Calculated properties

Hg2SnSiP4 (I-4), As substituting for P, 1 in 16 by HSE06 → calculated widest gap in the density of states around EF 1.117 eV, calculated occupied-unoccupied gap 1.117 eV
TaSi7C8 (Cm) by r²SCAN → cell parameter a 21.20 angstrom, b 3.113 angstrom, lattice parameter c 5.434 angstrom